Computed values

[HSE06] monoclinic RhPt8Pd2 intermetallic in C2/m, #12, (001) surface, 17.8 Å thick film: density of states within about 0.2 eV of the Fermi level = 1.208 states/eV per atom